Simulation summary

Task: estimate the PET-OMAD-S (machine-learned potential) result for Sc4InAlN6 (Cm).
Answer: volume 11 Å³/atom

Q: What does PET-MAD-S 1.6 (machine-learned potential) give for tetragonal Br$_{5}$K$_{2}$Na$_{3}$ (No. 139)?
A: The volume is 30 Å³/atom.